## intermetallic WNi8 (#139)
HISS results
V/N: 10.8 A^3/atom

## ordered Zn0.5Hg0.5SnAs2 (#82)
HSE06 results
excess enthalpy over a mechanical mixture of I-42d HgSnAs2 and I-42d ZnSnAs2: 6.205 meV atom⁻¹

## Y2AsTe (#166)
PBEsol results
elastic constant C13: 53.77 GPa
elastic constant C33: 114.3 GPa
elastic constant C44: 62.90 GPa
orientationally averaged unscreened plasma frequency: 4.117 eV
ab-plane unscreened plasma frequency: 4.512 eV
intraband plasma frequency ω_p (E ∥ c): 3.184 eV

## 4H-Ge, -1.6% uniaxial strain parallel to [11-20]
LDA results
softest optical mode frequency at q = 0 (negative if unstable): 46.64 1/cm

## calcium magnesium oxide Ca3MgO (#221)
PBEsol results
density of states within about 0.2 eV of the Fermi energy: 0.604 states/eV per atom
orientationally averaged unscreened plasma frequency: 3.588 eV
(ρλ)_avg over directions: 17.34 10⁻¹⁶ Ω m²

## ScCd3AlO6 (R3m), at 12 GPa
PBEsol results
calculated smallest direct gap: 0.629 eV

## chalcopyrite CuAlTe2
PBEsol results
V/N: 26.9 A^3/atom

## tantalum gallium silicide Ta4GaSi (#97)
vdW-DF-cx results
density of states within about 0.2 eV of the Fermi energy: 0.554 states/eV per atom